Relaxed structures from a DFT study of interstitial H near the interface of GeO2 on Ge(001)

They can include metastable forms and reference structures, such as a clean host or a free molecule. Learned potentials proposed many of the starting structures, and made any amorphous part.

A periodic cell (Ge248H13O126, net moment 1 μB), relaxed in HSE06:
387
Lattice="11.3532 11.3532 0 -11.3532 11.3532 0 0.4811 -0.3806 28.5721" pbc="T T T"
H 4.301 9.32 0.063
H -7.031 9.363 0.072
O -6.337 16.187 0.129
O 5 16.204 0.141
O 5.869 11.756 0.498
O -5.531 11.936 0.503
O -2.767 8.247 0.813
O -8.199 14.185 0.848
O 3.152 14.181 0.845
O -2.77 19.619 0.789
H -0.206 5.43 1.018
H -0.191 16.811 1.037
Ge 2.008 7.438 1.303
Ge -4.149 12.72 1.301
Ge 7.188 12.674 1.269
Ge 2.048 18.782 1.303
Ge -1.576 20.84 1.318
Ge -1.585 9.477 1.357
Ge -1.181 4.365 1.528
Ge -7.485 9.186 1.505
Ge 3.841 9.184 1.499
Ge -9.371 12.998 1.467
Ge 1.957 13.011 1.457
Ge -7.077 15.387 1.519
Ge 4.267 15.384 1.526
Ge -1.172 15.744 1.531
Ge -3.92 18.491 1.588
Ge -3.896 7.123 1.659
Ge 0.179 8.379 2.697
Ge -8.302 11.175 2.747
Ge -2.765 11.199 2.665
Ge 3.022 11.177 2.729
Ge 8.602 11.197 2.651
Ge 0.196 19.738 2.663
Ge 0.164 2.745 2.75
Ge 2.927 5.638 2.753
Ge 5.725 8.36 2.842
Ge -5.454 14.127 2.831
Ge 0.155 14.112 2.754
Ge 5.89 14.098 2.808
Ge 2.935 16.988 2.772
Ge -5.616 8.362 2.869
Ge -2.627 5.586 3.029
Ge -2.654 16.965 2.994
Ge -1.297 12.62 4.094
Ge 10.063 12.614 4.091
Ge 1.532 4.193 4.192
Ge -9.844 9.87 4.163
Ge -4.175 9.867 4.188
Ge 1.501 9.874 4.17
Ge 7.174 9.863 4.161
Ge -6.865 12.605 4.183
Ge 4.468 12.597 4.17
Ge 1.526 15.547 4.199
Ge -4.117 4.14 4.297
Ge 4.388 6.914 4.27
Ge -1.157 7.025 4.291
Ge -4.109 15.521 4.304
Ge 4.396 18.263 4.285
Ge -1.166 18.392 4.254
Ge -8.348 14.079 5.542
Ge 2.995 14.074 5.542
Ge -2.659 2.681 5.603
Ge 2.949 8.418 5.59
Ge -2.693 8.452 5.588
Ge 0.088 11.256 5.607
Ge -2.659 14.047 5.605
Ge -2.697 19.808 5.568
Ge 2.95 19.767 5.594
Ge 0.095 22.602 5.601
Ge 0.188 5.57 5.704
Ge 5.837 11.242 5.666
Ge -5.508 11.25 5.688
Ge -5.556 16.897 5.707
Ge 0.17 16.932 5.686
Ge 5.804 16.884 5.713
Ge -1.272 4.126 7.041
Ge -4.098 7.016 7.027
Ge -6.968 9.813 7.033
Ge 4.385 9.813 7.03
Ge 10.041 9.842 7.044
Ge -9.801 12.682 6.973
Ge 1.546 12.682 6.984
Ge -1.272 15.488 7.043
Ge -4.101 18.373 7.012
Ge 1.595 7 7.085
Ge -1.308 9.848 7.061
Ge -4.077 12.668 7.072
Ge 7.267 12.655 7.059
Ge -6.974 15.458 7.068
Ge 4.368 15.452 7.067
Ge 1.583 18.349 7.074
Ge -2.699 5.573 8.433
Ge -8.396 11.255 8.409
Ge 2.956 11.252 8.412
Ge -2.71 16.93 8.425
Ge 0.116 19.755 8.448
Ge 0.158 2.721 8.453
Ge 2.994 5.559 8.498
Ge -5.53 8.413 8.467
Ge 0.127 8.408 8.462
Ge 5.823 8.406 8.455
Ge 8.651 11.242 8.503
Ge -2.693 11.256 8.52
Ge -5.525 14.069 8.475
Ge 0.153 14.079 8.463
Ge 5.818 14.057 8.463
Ge 2.976 16.905 8.495
Ge -4.135 4.172 9.842
Ge 1.555 21.178 9.829
Ge -1.261 1.313 9.887
Ge 1.556 4.134 9.898
Ge -6.937 6.978 9.887
Ge -1.288 6.974 9.878
Ge 4.435 6.977 9.899
Ge -4.135 9.84 9.923
Ge 1.57 9.826 9.853
Ge 7.216 9.82 9.908
Ge 4.37 12.645 9.857
Ge -6.98 12.651 9.851
Ge -1.257 12.679 9.917
Ge -4.123 15.535 9.861
Ge 1.543 15.488 9.918
Ge -1.304 18.329 9.868
Ge -2.702 2.778 11.244
Ge 2.99 2.708 11.307
Ge 5.821 5.546 11.336
Ge 0.14 5.566 11.306
Ge -8.373 8.426 11.265
Ge -2.708 8.388 11.312
Ge 3.005 8.423 11.287
Ge 8.631 8.375 11.312
Ge 0.177 11.224 11.297
Ge 5.75 11.226 11.3
Ge 11.511 11.21 11.274
Ge -5.595 11.268 11.318
Ge 2.989 14.058 11.32
Ge -2.692 14.151 11.287
Ge 0.096 16.916 11.309
Ge 5.808 16.897 11.313
Ge 7.164 12.739 12.593
Ge -4.195 12.79 12.65
Ge 1.587 1.239 12.699
Ge -1.304 4.163 12.716
Ge -4.15 6.971 12.729
Ge 1.606 6.983 12.686
Ge -1.234 9.795 12.695
Ge 10.094 9.797 12.684
Ge 1.612 12.594 12.744
Ge 1.551 18.354 12.652
Ge 4.38 4.13 12.752
Ge 7.224 6.962 12.761
Ge -7.004 9.833 12.755
Ge 4.373 9.81 12.799
Ge -1.31 15.534 12.792
Ge 4.378 15.499 12.756
Ge -2.74 11.316 13.888
Ge 8.583 11.296 13.9
Ge 0.141 2.664 14.028
Ge -5.602 8.38 14.146
Ge 0.234 8.377 14.138
Ge 0.194 14.046 14.083
Ge 2.916 16.952 14.12
Ge 0.18 19.728 14.13
Ge -2.708 5.601 14.157
Ge 2.987 5.578 14.169
Ge 5.748 8.31 14.206
Ge -5.556 14.136 14.243
Ge 5.806 14.067 14.161
Ge -8.41 11.215 14.253
Ge 2.975 11.205 14.301
Ge -2.776 16.917 14.258
Ge 7.272 9.848 15.336
Ge -4.069 9.874 15.315
Ge 1.509 4.084 15.441
Ge -1.302 12.605 15.359
Ge 10.013 12.606 15.358
Ge -1.21 6.984 15.545
Ge 1.558 15.476 15.537
Ge -6.916 12.591 15.64
Ge 7.212 15.531 15.556
Ge -1.241 18.347 15.575
Ge 4.233 18.4 15.618
Ge 4.477 12.61 15.672
Ge 1.501 21.124 15.701
Ge 4.489 6.762 15.766
Ge 1.587 9.707 15.76
Ge -4.384 15.738 15.777
Ge -2.196 8.976 16.562
Ge 9.128 8.98 16.64
Ge -2.557 14.269 16.642
Ge -0.438 10.781 16.726
Ge 10.882 10.816 16.739
Ge -2.463 2.887 16.765
Ge 3.132 2.939 16.875
Ge -0.068 5.264 16.86
Ge -5.396 11.12 16.889
Ge 5.996 11.129 16.923
Ge 3.293 14.394 16.934
Ge -0.106 16.626 16.91
Ge 5.616 16.848 16.877
O 4.295 4.267 17.189
O -1.461 15.526 17.246
O -1.38 4.165 17.282
Ge 3.029 8.231 17.307
Ge 2.873 19.742 17.273
O 4.494 15.596 17.443
H -4.54 11.973 17.825
H 6.885 11.983 17.829
H 4.267 4.501 18.134
H 0.562 5.608 18.192
O -5.022 6.432 18.213
O 8.333 8.743 18.242
O -2.916 8.836 18.184
O -2.91 13.482 18.232
Ge -3.904 17.089 18.209
O 11.019 11.623 18.33
O 8.473 13.505 18.327
H 0.417 16.923 18.299
Ge -6.714 9.71 18.379
Ge 4.65 9.743 18.428
O -0.463 11.508 18.362
O 2.48 2.557 18.485
O 2.528 13.892 18.456
O 1.967 18.739 18.51
O 2.136 7.319 18.621
O -7.421 11.095 19.242
O 5.973 6.253 19.291
O -0.666 7.468 19.348
O 3.937 11.148 19.25
O -0.782 18.902 19.474
O -5.872 8.75 19.619
O 1.17 9.65 19.607
O -4.056 15.602 19.555
Ge -2.116 8.421 19.668
Ge -2.767 14.304 19.735
O 7.11 15.46 19.679
O 1.128 21.035 19.654
Ge -2.866 3.026 19.828
Ge -4.978 7.261 19.753
Ge 0.979 7.93 19.79
Ge 9.161 8.565 19.763
O 5.47 8.948 19.81
Ge 0.907 19.316 19.789
O 4.189 4.288 19.913
Ge -0.151 10.756 19.891
Ge 11.225 10.869 19.875
O -1.251 15.071 20.02
Ge 2.861 3.104 20.09
O -1.309 3.764 20.064
Ge 2.835 14.359 20.104
O 4.176 15.451 20.139
O -3.379 7.532 20.448
O 9.747 10.077 20.407
O -1.538 9.855 20.494
Ge 6.228 7.613 20.598
Ge -5.571 16.046 20.566
O 1.479 15.238 20.737
Ge 5.751 15.806 20.739
O 1.501 3.951 20.76
O 7.967 7.809 20.778
Ge -7.234 11.615 20.878
Ge 4.115 11.606 20.909
O 0.465 0.692 20.985
O -5.623 6.176 20.985
O 0.403 11.973 20.975
O 3.095 12.987 21.137
O -8.095 13.111 21.105
O -3.164 13.295 21.078
O -5.549 11.941 21.222
O 8.207 13.294 21.164
Ge -0.146 3.872 21.35
O 5.767 12.039 21.29
Ge -0.134 15.166 21.359
O 1.239 18.866 21.439
O 1.238 7.561 21.477
O 5.968 6.115 21.663
O -5.402 14.83 21.818
O -7.785 10.325 21.897
O 3.641 10.256 21.897
Ge -4.682 13.261 21.948
O -0.446 5.392 22.103
Ge 6.723 13.264 22.08
O -0.437 16.682 22.114
O 6.033 14.865 22.177
O 5.719 8.305 22.395
O -0.455 2.691 22.582
O -5.657 8.445 22.564
O -0.492 13.976 22.567
Ge 0.142 1.061 22.662
Ge 0.138 12.355 22.654
Ge 0.406 6.732 22.784
Ge 0.423 18.04 22.758
Ge 4.538 9.46 23.147
Ge -6.893 9.548 23.173
O 10.353 11.264 23.243
O -0.98 11.202 23.269
Ge 6.102 6.811 23.517
O -0.94 18.843 23.544
O -0.938 7.55 23.587
O -4.382 12.981 23.627
O 1.543 1.037 23.691
O -3.658 6.411 23.67
Ge -5.233 7.189 23.729
O 1.553 12.358 23.665
O 7.086 12.876 23.721
O 3.547 14.331 23.715
O -3.606 17.521 23.673
O 3.546 3.009 23.774
O 4.563 5.994 23.93
O 1.669 6.309 23.914
O 4.669 17.53 23.935
O 1.713 17.652 23.872
O 3.336 8.575 24.023
H 3.893 3.849 24.094
O -8.094 8.668 24.08
O 5.226 10.715 24.112
O -6.258 10.866 24.122
H 4.017 15.059 24.132
O -3.359 10.479 24.439
O 8.079 10.374 24.527
Ge -2.115 17.977 24.548
Ge 3.195 18.335 24.526
Ge -2.133 6.7 24.578
Ge 3.185 6.918 24.552
Ge 6.714 11.444 24.617
Ge -4.73 11.548 24.558
Ge 2.234 13.651 24.621
Ge 2.223 2.325 24.66
Ge 9.688 11.033 24.85
Ge -1.756 11.106 24.836
O 1.016 3.55 24.924
O 6.054 8.012 24.851
O 1.022 14.867 24.886
O -1.298 5.24 25.065
O -5.29 8.234 25.14
O -1.232 16.582 25.112
H -1.775 12.433 25.568
O -0.845 21.065 25.607
O -1.031 9.814 25.736
H 9.67 12.313 25.664
O -2.674 18.919 25.917
Ge -0.116 4.328 25.979
O -2.638 7.569 26.013
Ge -0.056 15.647 25.994
O -8.514 12.947 26.113
O 2.878 12.95 26.079
O -4.836 12.055 26.227
O 3.085 6.746 26.284
Ge 7 7.889 26.3
O 6.487 11.981 26.257
O 3.104 18.094 26.254
O -9.645 10.255 26.448
O 1.611 10.345 26.392
Ge -4.262 8.002 26.512
O -0.982 3.041 26.796
O -0.932 14.369 26.814
O 0.516 7.814 26.9
Ge 0.172 9.513 26.927
Ge 0.233 20.811 26.925
O 0.529 19.106 26.999
O 6.343 6.505 27.123
Ge -8.644 11.52 27.083
Ge 2.659 11.55 27.071
O 0.827 5.17 27.194
O 6.749 9.329 27.246
O 0.924 16.458 27.199
O -4.979 6.632 27.302
Ge 1.735 6.666 27.431
O -4.414 9.473 27.434
O -7.09 10.773 27.353
O 4.186 10.764 27.388
Ge 1.798 17.975 27.438
Ge 5.926 10.864 27.465
Ge -5.36 10.961 27.475
O -3.236 15.684 27.647
O -3.257 4.36 27.664
Ge -2.016 3.238 28.209
Ge -1.979 14.592 28.212
Ge -4.417 5.427 28.444
Ge -4.42 16.771 28.362
O -0.492 21.29 28.443
O -0.437 9.922 28.513
O -9.498 11.933 28.543
O 1.806 11.994 28.52
O 8.589 13.023 28.518
O -2.702 13.021 28.557

A periodic cell (Ge248H13O126, charge -1), relaxed in HSE06:
387
Lattice="11.3532 11.3532 0 -11.3532 11.3532 0 0.4811 -0.3806 28.5721" pbc="T T T"
O -3.171 13.386 0.009
H 4.326 9.281 0.057
H -7.038 9.386 0.08
O -9.99 12.191 0.067
O -6.345 16.186 0.114
O 5.009 16.212 0.132
O 5.865 11.769 0.494
O -5.531 11.927 0.532
O -2.76 8.251 0.814
O -8.212 14.17 0.839
O 3.158 14.189 0.841
O -2.787 19.599 0.818
H -0.178 5.419 1.006
H -0.21 16.823 1.046
Ge 7.193 12.681 1.247
Ge 1.993 7.434 1.281
Ge -4.148 12.714 1.318
Ge 2.054 18.802 1.306
Ge -1.597 20.83 1.311
Ge -1.581 9.48 1.364
Ge 1.953 13.023 1.435
Ge -1.163 4.358 1.504
Ge -7.477 9.198 1.515
Ge 3.835 9.169 1.484
Ge -9.361 12.979 1.498
Ge -7.086 15.38 1.497
Ge 4.273 15.394 1.516
Ge -1.181 15.752 1.552
Ge -3.943 18.466 1.592
Ge -3.888 7.122 1.652
Ge 8.598 11.2 2.639
Ge 2.922 5.636 2.735
Ge 0.185 8.378 2.694
Ge -2.758 11.198 2.674
Ge 3.025 11.178 2.699
Ge 0.197 19.752 2.656
Ge 0.168 2.742 2.75
Ge 5.715 8.353 2.84
Ge -8.282 11.177 2.779
Ge -5.457 14.134 2.828
Ge 0.164 14.12 2.755
Ge 5.9 14.102 2.788
Ge 2.941 16.999 2.763
Ge -5.605 8.363 2.864
Ge -2.609 5.58 3.009
Ge -2.661 16.968 3.011
Ge 7.173 9.862 4.15
Ge -1.286 12.624 4.093
Ge 4.475 12.598 4.144
Ge 10.062 12.612 4.085
Ge 1.537 4.194 4.186
Ge -9.841 9.871 4.167
Ge -4.166 9.863 4.189
Ge 1.511 9.877 4.155
Ge -6.847 12.611 4.197
Ge 1.541 15.555 4.194
Ge -4.102 4.138 4.276
Ge 4.381 6.907 4.264
Ge -1.148 7.019 4.28
Ge -4.111 15.518 4.311
Ge 4.405 18.264 4.278
Ge -1.162 18.402 4.251
Ge -8.343 14.083 5.541
Ge 3.014 14.076 5.527
Ge -2.654 2.683 5.596
Ge -8.395 8.414 5.59
Ge -2.682 8.444 5.579
Ge 2.952 8.42 5.583
Ge 0.102 11.255 5.596
Ge -2.651 14.046 5.604
Ge -2.692 19.817 5.562
Ge 0.097 22.607 5.598
Ge 0.196 5.57 5.699
Ge -5.492 11.249 5.691
Ge 5.84 11.247 5.653
Ge -5.557 16.899 5.706
Ge 0.181 16.941 5.678
Ge 5.819 16.877 5.69
Ge -1.264 4.127 7.035
Ge -4.087 7.001 7.005
Ge -6.959 9.813 7.029
Ge -1.293 9.841 7.046
Ge 4.391 9.818 7.018
Ge 10.047 9.848 7.043
Ge -9.796 12.684 6.968
Ge 1.564 12.684 6.964
Ge -1.258 15.49 7.032
Ge -4.095 18.378 7.003
Ge 1.598 7.004 7.08
Ge -4.061 12.663 7.073
Ge 7.272 12.659 7.051
Ge 4.394 15.45 7.054
Ge -6.969 15.46 7.069
Ge 1.595 18.352 7.072
Ge 0.166 2.723 8.448
Ge -2.69 5.574 8.425
Ge -5.515 8.393 8.44
Ge 5.832 8.414 8.444
Ge -8.39 11.258 8.401
Ge 2.966 11.26 8.403
Ge 0.175 14.077 8.442
Ge -2.696 16.934 8.41
Ge 0.129 19.763 8.445
Ge 2.998 5.563 8.493
Ge 0.135 8.41 8.46
Ge -2.675 11.245 8.508
Ge 8.661 11.254 8.498
Ge -5.516 14.066 8.467
Ge 5.835 14.061 8.468
Ge 3.003 16.905 8.477
Ge -4.107 4.172 9.85
Ge -9.784 9.833 9.831
Ge 1.578 9.836 9.843
Ge -6.972 12.649 9.844
Ge -4.104 15.532 9.841
Ge -1.245 1.318 9.889
Ge 1.561 4.137 9.894
Ge -6.917 6.977 9.879
Ge -1.287 6.976 9.874
Ge 4.439 6.988 9.884
Ge -4.115 9.804 9.888
Ge 7.223 9.833 9.895
Ge -1.228 12.667 9.891
Ge 4.377 12.652 9.855
Ge 1.577 15.484 9.889
Ge -1.29 18.331 9.857
Ge -2.664 14.135 11.246
Ge 0.177 -0.13 11.281
Ge 2.998 2.714 11.302
Ge -2.668 2.784 11.263
Ge 5.833 5.549 11.303
Ge 0.135 5.566 11.296
Ge -8.354 8.428 11.257
Ge -2.691 8.391 11.324
Ge 3.012 8.437 11.272
Ge 8.647 8.393 11.292
Ge -5.588 11.21 11.259
Ge 0.189 11.225 11.299
Ge 5.76 11.239 11.293
Ge 3.001 14.067 11.326
Ge 0.138 16.913 11.268
Ge 5.832 16.902 11.31
Ge -4.157 12.702 12.54
Ge 1.592 7 12.649
Ge 7.181 12.745 12.59
Ge 1.573 18.351 12.634
Ge 1.61 1.25 12.717
Ge 4.404 4.141 12.73
Ge -4.132 6.97 12.739
Ge 7.223 6.979 12.719
Ge -1.215 9.8 12.717
Ge 10.109 9.802 12.68
Ge 1.611 12.608 12.748
Ge -1.249 15.512 12.727
Ge -1.26 4.158 12.752
Ge -6.987 9.826 12.758
Ge 4.373 9.836 12.785
Ge 4.404 15.51 12.754
Ge -2.733 11.317 13.906
Ge 8.599 11.302 13.896
Ge 0.212 2.683 14.095
Ge 2.968 5.605 14.109
Ge -5.533 14.002 14.078
Ge 0.193 14.045 14.108
Ge -2.684 16.947 14.124
Ge 2.943 16.966 14.113
Ge 0.203 19.724 14.11
Ge -2.684 5.601 14.17
Ge -5.594 8.37 14.159
Ge 0.262 8.381 14.156
Ge 5.775 8.363 14.165
Ge 5.833 14.079 14.161
Ge -8.384 11.22 14.267
Ge 2.979 11.232 14.3
Ge -4.061 9.862 15.325
Ge 7.284 9.869 15.348
Ge -1.317 12.616 15.407
Ge 10.036 12.6 15.359
Ge -4.126 15.459 15.417
Ge 1.623 4.116 15.508
Ge 1.587 15.494 15.522
Ge -1.218 18.338 15.546
Ge -4.115 4.179 15.573
Ge -1.177 6.969 15.559
Ge 4.316 6.984 15.647
Ge -6.864 12.598 15.639
Ge 4.234 18.408 15.647
Ge 4.493 12.633 15.663
Ge 1.513 21.118 15.695
Ge 1.604 9.746 15.781
Ge 9.122 8.936 16.629
Ge -2.182 8.958 16.56
Ge -0.44 10.775 16.717
Ge 10.875 10.782 16.72
Ge -2.429 2.88 16.778
Ge 5.717 5.375 16.798
Ge -2.494 14.259 16.781
Ge 3.347 3.034 16.925
Ge -0.015 5.264 16.891
Ge -5.359 11.126 16.909
Ge 5.991 11.152 16.924
Ge 3.309 14.411 16.933
Ge -0.067 16.647 16.897
Ge 5.624 16.841 16.89
O -1.36 15.51 17.249
O -1.278 4.098 17.278
Ge 2.873 19.776 17.316
Ge 3.036 8.352 17.363
O 4.587 4.168 17.456
O 4.489 15.616 17.497
H -4.477 11.99 17.813
H 6.915 12.025 17.776
H 6.504 6.045 17.906
H 0.559 5.613 18.243
O -4.985 6.44 18.195
O 8.327 8.63 18.191
O -2.912 8.816 18.176
O -0.529 11.509 18.345
O 11.032 11.598 18.293
O 8.476 13.516 18.335
H 0.471 17.008 18.264
O 2.61 2.548 18.449
Ge -6.712 9.758 18.421
O -3.041 13.67 18.352
O 2.528 13.87 18.422
Ge 4.725 9.795 18.518
O 2.084 7.368 18.561
O 1.953 18.813 18.563
O -7.421 11.127 19.285
O 3.876 11.174 19.258
O -0.679 7.455 19.366
O -0.797 18.922 19.508
O -5.876 8.748 19.619
O 1.118 9.67 19.579
O 6.804 15.3 19.577
Ge -4.994 7.252 19.746
Ge -2.133 8.402 19.673
O -4.476 15.658 19.662
O 5.298 6.472 19.782
Ge 0.965 7.948 19.783
Ge 9.088 8.528 19.753
O 5.684 9.173 19.845
Ge 8.292 14.393 19.824
Ge -3.122 14.584 19.845
O 1.084 21.076 19.783
Ge -0.211 10.763 19.879
Ge 11.134 10.879 19.869
Ge 0.874 19.352 19.854
Ge 2.735 3.146 20.089
Ge 2.667 14.368 20.086
O -1.581 15.344 20.141
O -1.662 4.005 20.163
O 3.832 4.454 20.305
O 9.639 10.094 20.319
O 3.924 15.555 20.26
O -3.4 7.514 20.448
O 1.173 3.808 20.498
O -1.581 9.846 20.494
O 1.202 15.166 20.541
Ge 6.149 7.676 20.713
Ge 5.567 15.795 20.727
Ge -5.822 16.222 20.701
O 7.919 7.848 20.811
O 0.259 0.773 20.95
Ge 3.998 11.63 20.925
Ge -7.334 11.681 20.929
O -5.672 6.166 20.95
O 0.348 11.976 20.954
O 2.965 13.01 21.126
O -8.307 13.112 21.118
O 8.075 13.288 21.15
O -3.372 13.479 21.163
Ge -0.35 3.923 21.308
O 5.634 12.082 21.331
Ge -0.34 15.204 21.343
O -5.687 12.04 21.356
O 1.246 7.6 21.471
O 1.23 18.839 21.48
O 6.316 6.072 21.899
O -7.837 10.341 21.923
O 3.535 10.279 21.918
Ge -4.877 13.434 22.048
O -5.769 14.902 21.977
O -0.45 5.447 22.106
Ge 6.615 13.287 22.103
O 5.942 14.9 22.178
O -0.416 16.652 22.269
O 5.598 8.289 22.399
O -0.61 13.965 22.531
Ge -0.018 1.133 22.631
O -0.635 2.756 22.565
O -5.67 8.479 22.573
Ge 0.072 12.373 22.627
Ge 0.432 6.761 22.785
Ge 0.44 18.034 22.829
Ge 4.469 9.458 23.136
Ge -6.909 9.587 23.182
O 10.202 11.339 23.241
O -0.993 11.183 23.268
H 3.827 3.317 23.402
O 1.408 1.067 23.626
Ge 6.181 6.713 23.577
O -0.899 7.587 23.616
O 1.499 12.374 23.626
O -3.641 6.468 23.662
Ge -5.22 7.238 23.743
O 7.027 12.879 23.728
O -4.469 13.074 23.701
O 3.524 14.319 23.682
O -0.89 18.844 23.659
O 1.69 6.304 23.902
O 1.757 17.647 23.915
O 4.587 6.001 23.984
O -3.541 17.434 23.988
O 4.697 17.563 23.971
O 3.306 8.588 24.077
O -8.092 8.69 24.1
O 5.19 10.706 24.099
H 4.001 15.039 24.104
O -6.29 10.876 24.178
O -7.634 14.118 24.184
O -3.4 10.544 24.433
Ge -2.114 6.731 24.573
Ge 3.209 6.909 24.561
O 8.046 10.381 24.616
Ge 6.665 11.439 24.62
Ge -4.775 11.615 24.575
Ge 2.217 13.632 24.591
Ge 3.22 18.365 24.558
Ge 2.151 2.247 24.683
Ge -2.044 17.995 24.706
O 6.142 8.027 24.817
Ge -1.793 11.15 24.824
O 1.018 3.564 24.858
Ge 9.661 11.05 24.88
O 1.012 14.841 24.899
O -1.312 5.249 25.05
O -5.268 8.274 25.157
O -1.144 16.642 25.326
H -1.783 12.494 25.524
O -0.728 21.114 25.526
H 9.66 12.295 25.744
O -1.098 9.876 25.781
Ge -0.11 4.331 25.93
O -2.619 7.581 26.023
O 2.891 12.911 26.028
O -2.597 19.022 26.033
Ge 0.022 15.621 26.081
O -8.851 12.827 26.194
O 3.066 6.779 26.301
Ge 7.039 7.912 26.297
O 6.409 11.991 26.255
O -4.83 12.071 26.266
O 3.122 18.159 26.293
O 1.585 10.343 26.394
Ge -4.24 8.022 26.522
O -9.565 10.004 26.626
O -0.975 3.044 26.76
O 0.467 7.823 26.901
Ge 0.136 9.527 26.924
O -0.87 14.344 26.89
Ge 0.196 20.712 26.92
O 0.438 18.993 27.024
O 6.375 6.515 27.111
Ge -8.697 11.407 27.149
Ge 2.636 11.549 27.06
O 0.811 5.173 27.163
O -4.961 6.641 27.296
O 6.703 9.329 27.262
O 1.082 16.378 27.258
Ge 1.702 6.678 27.408
O -7.081 10.798 27.367
O -4.407 9.475 27.471
O 4.147 10.767 27.453
Ge 5.891 10.866 27.47
Ge -5.353 10.967 27.493
Ge 1.811 17.973 27.456
O -3.247 4.36 27.657
O -3.234 15.657 27.657
Ge -1.997 3.238 28.178
Ge -1.974 14.579 28.237
Ge -4.421 16.761 28.34
Ge -4.406 5.432 28.431
O -0.589 21.242 28.391
O -0.424 9.93 28.532
O 1.779 12.046 28.494
O 8.604 13.024 28.499
